monoclinic Lu6STe2 in P21/c, (0 0 1) facet | r2SCAN | surface energy 0.9 J/m²
monoclinic PSbSnZn in Cc, (0 1 0) facet | r2SCAN | surface energy 0.6 J/m²
mullite-type Al5BO9 | r2SCAN | static εr 6
tetragonal Ag2Li2Sr in P4/mmm | r2SCAN | bulk elastic modulus 30 GPa
monoclinic Co3Sn4 in C2/m, (2 0 -1) facet | r2SCAN | surface energy 1.0 J/m²
rhombohedral barium zirconium borate in R-3c | r2SCAN | bulk elastic modulus 98 GPa
tetragonal AgLaO4Ti in P4/nmm | r²SCAN+U | enthalpy of formation -2.8 eV per atom
hexagonal Co2Ga3Th in P6/mmm | r²SCAN, from the optical spectrum | Drude plasma frequency 1.76 eV
Cs6HfS4 in P63mc | r²SCAN+rVV10, from the optical spectrum | Drude plasma frequency 0.98 eV
hexagonal NbSe4W in P-6m2 | rev-vdW-DF2 | enthalpy of formation -0.7 eV per atom
hexagonal octalithium silicate in P63cm | Boltzmann equation in r²SCAN | proportion of κL due to wave-like phonon tunnelling at room temperature (Boltzmann equation, r2SCAN) 9.00 % | anisotropy factor κ_lat(max)/κ_lat(min) at room temperature from the BTE with the r2SCAN meta-GGA 1.15 | smallest eigenvalue of the κL tensor at room temperature (r2SCAN-BTE) 7.87 W/m-K | mean relative phonon linewidth at room temperature (BTE, r2SCAN) 2.10 % | average lattice thermal conductivity at room temperature (r2SCAN) 8.65 W/m-K
Sr2Si3 in Cmcm | r2SCAN | magnetic moment 0.0 Bohr magnetons per atom